| Crystal | Symmetry | System | Theory | Remark | Result |
|---|---|---|---|---|---|
| hexagonal perovskite barium nickelate | - | interstitial H | r2SCAN with HSE06 band edges | - | zero phonon line (hole capture at charge 0) 2.41 eV; relaxation energy (hole capture at charge 0) 1.44 eV; emission peak if radiative (hole capture at charge 0) 0.98 eV; emission width at 300 K (hole capture at charge 0) 0.70 eV |
| BaTi2O5 | Pnma | Pm on Ba's site | r2SCAN with HSE06 band edges | further charges may be stable | zero phonon line (hole capture at charge 0) 3.98 eV; relaxation energy (hole capture at charge 0) 0.78 eV; mean phonon energy (hole capture at charge 0) 80 meV; lower bound on the Huang Rhys factor (hole capture at charge 0) 9.8; classical barrier to nonradiative capture (hole capture at charge 0) 3.29 eV; emission peak if radiative (hole capture at charge 0) 3.20 eV |
| rhombohedral SnS₂ (tin disulfide) | R3̄m, No. 166 | vacancy on the S sublattice, Wyck. 6c, x/a = 0, y/b = 0, z/c = 0.14 | r2SCAN+rVV10 with HSE06 band edges | further charges may be stable | zero phonon line (hole capture at charge +1) 1.31 eV; relaxation energy (hole capture at charge +1) 0.58 eV; mean phonon energy (hole capture at charge +1) 20 meV; lower bound on the Huang Rhys factor (hole capture at charge +1) 28.4; classical barrier to nonradiative capture (hole capture at charge +1) 0.23 eV; emission peak if radiative (hole capture at charge +1) 0.73 eV |
| erbium pyrogermanate (Er₂Ge₂O₇) | - | Er antisite on the Ge site | r2SCAN with HSE06 band edges | further charges may be stable | zero phonon line (electron capture at charge 0) 3.62 eV; relaxation energy (electron capture at charge 0) 1.39 eV; mean phonon energy (electron capture at charge 0) 60 meV; lower bound on the Huang Rhys factor (electron capture at charge 0) 23.1; classical barrier to nonradiative capture (electron capture at charge 0) 0.89 eV; emission peak if radiative (electron capture at charge 0) 2.22 eV |
| hexagonal CuSCN (copper(I) thiocyanate) | P6₃mc, No. 186 | S-site As | r2SCAN with HSE06 band edges | further charges may be stable | zero phonon line (electron capture at charge 0) 1.92 eV; relaxation energy (electron capture at charge 0) 0.14 eV; emission peak if radiative (electron capture at charge 0) 1.78 eV; emission width at 300 K (electron capture at charge 0) 0.20 eV |
| monoclinic AlGaTe₃ | Cc, No. 9 | Te-site F, 4a site at (0.4, 0.08, 0.65) | r2SCAN+rVV10 with HSE06 band edges | further charges may be stable | zero phonon line (electron capture at charge +1) 0.73 eV; relaxation energy (electron capture at charge +1) 0.71 eV; mean phonon energy (electron capture at charge +1) 19 meV; lower bound on the Huang Rhys factor (electron capture at charge +1) 38.4; classical barrier to nonradiative capture (electron capture at charge +1) 0.00 eV |
| Zn2Sn2AsP3 | C2 | Sb on Sn's site | r2SCAN with HSE06 band edges | - | zero phonon line (hole capture at charge 0) 1.10 eV; relaxation energy (hole capture at charge 0) 0.25 eV; mean phonon energy (hole capture at charge 0) 29 meV; lower bound on the Huang Rhys factor (hole capture at charge 0) 8.7; classical barrier to nonradiative capture (hole capture at charge 0) 0.72 eV; emission peak if radiative (hole capture at charge 0) 0.85 eV |
| tetragonal O₈SiZr₃ | I4̄2m, No. 121 | Zr-site Al, Wyck. 4d, x/a = 0, y/b = 0.5, z/c = 0.25 | r2SCAN with HSE06 band edges | - | zero phonon line (electron capture at charge 0) 4.76 eV; relaxation energy (electron capture at charge 0) 1.28 eV; mean phonon energy (electron capture at charge 0) 54 meV; lower bound on the Huang Rhys factor (electron capture at charge 0) 23.6; classical barrier to nonradiative capture (electron capture at charge 0) 2.36 eV; emission peak if radiative (electron capture at charge 0) 3.48 eV |